Crystal, Case, Theory, Remark, Result
MgO, "C_O, spin state with total moment 1 μB for defect charge +3 and 2 μB for defect charge +2, metastable form of the defect at charge +3", r²SCAN, it has rearranged away from the named sites; one charge is never the lowest (negative U); one vibration describes it poorly; from an extrapolated curve; such values missed their lab check, "S_HR in charge state +3, from the geometry of charge state +2 54"
non-crystalline Ta3N5, "reaction Ta-N + NH3 → Ta-NH2 + H-N of one molecule with one Ta-N bond, single representative site, r(Ta–N) = 2.06 Å, 5 N on the attacked Ta, 4 Ta on the leaving N, angles to the bond 100°/112°/134°", r2SCAN+rVV10, "barely checked against measurements; a learned potential made the glass; other bonds change too; probably about 0.2 eV too low, to judge by coupled cluster on molecules; the search is unsure in glasses with a metal; the attacked bond doesn't fully break", E_TS (vs. free gas + empty glass) 2.24 eV
non-crystalline Al3O3N, "reaction Al-O + NH3 → Al-NH2 + H-O of one molecule with one Al-O bond, lowest among the bonds of this kind examined", rev-vdW-DF2 on r2SCAN+rVV10 geometries, "barely checked against measurements; a learned potential made the glass; probably about 0.2 eV too low, to judge by coupled cluster on molecules; the search is unsure in glasses with a metal; the attacked bond doesn't fully break; a higher saddle may lie on the way", E_TS (vs. free gas + empty glass) 1.30 eV
amorphous InGaZnO4 generated with a cooling rate of 3 K/ps, "O atom (neighbours Ga at 1.82 Å (which has 4 O), Ga at 1.88 Å (4 O), In at 2.22 Å (6 O); 1.54 Å from the defect) at an O vacancy with one H 4.4 Å away (charge +1; as H on metal; the missing O was bonded to 2 Ga and 1 Zn; the metals nearest to the vacant site are Ga at 1.8 Å, Ga at 2.0 Å, Zn at 2.7 Å, Zn at 2.9 Å and Zn at 3.2 Å)", r²SCAN, such values missed their lab check; a learned potential made the glass, ¹⁷O quadrupole coupling C_Q (eQV_zz/h) 3.56 MHz; quadrupole asymmetry parameter η 0.44